Computed values

formula & symmetry & system & functional & remark & E$_{rel}$ (reference: R3m ordering, 29% unlike pairs) [meV/atom] \\
\hline
In7P4As3 & R3m & R3m order with 14% unlike pairs & r²SCAN+rVV10 & doubtful: it includes the strain energy of another functional's geometry & -0.146 \\
Sn$_{3}$Si$_{4}$Ge$_{7}$ & R3m, No. 160 & ordering with R3m symmetry, 43% of pairs unlike & DFT (PBEsol) & - & -0.051 \\